gaseous Al(hfac)(Me)2 (from the crystal with space group I41/a, 8 formula units per primitive cell, hypothetical packing copied from the In analogue, an ordered model of a disordered crystal) was studied in rev-vdW-DF2, where its dipole moment equals 1.00 D, its mean Al-O bond length equals 1.891 Å and its mean Al-C bond length equals 1.952 Å.
gaseous SiCl3(dmp) (name: trichloro(3-dimethylaminopropyl)silane) was studied in G0W0@ωB97X-D3(BJ)//ωB97X-D3(BJ), where its binding energy of occupied level 1 (counted from the highest, with levels of like energy grouped) equals 8.9 eV, its binding energy of occupied level 2 (counted from the highest, with levels of like energy grouped) equals 11.2 eV, its binding energy of occupied level 3 (counted from the highest, with levels of like energy grouped) equals 11.2 eV, its binding energy of occupied level 4 (counted from the highest, with levels of like energy grouped) equals 11.5 eV, its binding energy of occupied level 5 (counted from the highest, with levels of like energy grouped) equals 11.7 eV and its binding energy of occupied level 6 (counted from the highest, with levels of like energy grouped) equals 12.3 eV.
An O atom (bonded to 2 In and 2 Zn; 3.81 Å from the defect) at interstitial H (charge +1; as a hydroxyl; nearest metals Zn at 2.4 Å, Zn at 2.5 Å, Zn at 2.5 Å, In at 2.6 Å and Zn at 2.6 Å) in In-Zn-O in the amorphous phase (In:Zn at. ratio 1:2) was studied in r2SCAN (remark: such values missed their lab check; a learned potential made the glass), where its quadrupole coupling C_Q of ¹⁷O equals 1.83 MHz and its field-gradient asymmetry η equals 0.68.
Within r2SCAN, a B–O defect pair (B_C–O_C) in cubic carbon (C) (space group Fd-3m, no. 227) (lowest-energy configuration for each charge state) is found to have a lowest principal value of the elastic dipole (positive if it expands the crystal) (charge 0) of 2.8 eV, a middle principal value of the elastic dipole (positive if it expands the crystal) (charge 0) of 3.8 eV and a highest principal value of the elastic dipole (positive if it expands the crystal) (charge 0) of 26.4 eV.
an O vacancy with added 2 F near the interface of amorphous HfO2 on amorphous SiO2 (5.5 Å into the amorphous HfO2 from interface 1) was studied in HSE06 (remark: one site in one model; shallow levels aren't counted), where its stable charge across the gap of amorphous HfO2 equals 0.00 e.
Within ωB97M-V//r²SCAN+rVV10, the etch reaction HfF4(s) + 2 iPrOH(g) → HfF2(OiPr)2(g) + 2 HF(g) of HfF4 bulk phase (space group C2/c) (remark: only r2SCAN+rVV10 has a lab check's verdict) is found to have an overall reaction energy per atom removed of 3.45 eV.
Within HISS, threefold-coordinated Si atom bonded to two Si and one O, close to the HfSiO4/Si(001) interface (0.7 Å into the Si from interface 1, the upper (001) face of Si against HfSiO4, total charge +1, reaction: Si-H + H in a bond of the channel → bare Si + H2) (remark: one path at one site in one model; the same calculation in HSE06 missed its lab check) is found to have a reverse barrier of 0.76 eV.
Within DD-r²SCAN, a Mg–H defect pair (Mg_Hf–H_i) in ordered Hf0.5Zr0.5O2 (space group Pc, no. 7) (spin state with total moment 1 μB for defect charge 0 and 0 μB for defect charge -1, metastable form of the defect at charge -1) (remark: one charge is never the lowest (negative U)) is found to have a mass-weighted displacement ΔQ between the charge states (0/-1) of 2.83 amu^½ Å and a largest displacement of an atom between the charge states (0/-1) of 0.19 Å.
Adsorbed atomic N on the (110) surface of W (space group Im-3m) (unreconstructed, with the step along [1-11], on the vicinal (5 4 -1) surface with terraces 11.6 Å wide, one N per 8.2 Å of step, with N at the step, bonded to 2 W of the step's edge and 1 W of the terrace) was studied in RPBE on rescaled PBEsol geometries (remark: not checked against measurements), where its energy relative to its best terrace site equals 0.05 eV.
Within PBEsol ΔSCF on r²SCAN+rVV10 geometries, a C atom (bonded to 3 H and C; one of 2 alike) of intact adsorbed SiH3(NEt2) on clean NiSi(010) slab (Miller indices referred to the Pnma cell with b shortest) (at a coverage of 0.89/nm²) (remark: not checked against measurements; the thin slab distorts; the surface is metastable, as it has a lower form) is found to have a core-level C 1s binding-energy shift (relative to C bonded to 3 H and C in gaseous SiH3(NEt2), after adding the adsorbate-free surface's work function) of -0.71 eV.
polar orthorhombic ZrO2 (space group 29) with cation-site Be at 3.12% and compensating O vacancies on 1.56% of the O sublattice ((001) epitaxial film, biaxial strain of 0%, alloy modelled by one Zr31BeO63 SQS, spatially uniform switching via a tetragonal structure) was studied in HSE06 on r²SCAN+rVV10 geometries, where its calculated band gap (at the transition state) equals 5.58 eV.
Within LAK on r²SCAN geometries, a Zn atom (bonded to 5 O; to 4 O without the defect; 2.35 Å from the defect) at interstitial H (charge -1; as a hydroxyl; nearest metals Zn at 2.4 Å, Zn at 2.4 Å, Zn at 2.4 Å, Ga at 2.6 Å and In at 2.7 Å) in amorphous In-Ga-Zn-O (In:Ga:Zn = 1:3:2) (remark: such values missed their lab check; a learned potential made the glass; metals trap two of the electrons, and in HSE06 such forms are almost never as stable as charge +1; includes a lasting rearrangement of the glass) is found to have a quadrupole coupling C_Q of ⁶⁷Zn of -21.5 MHz.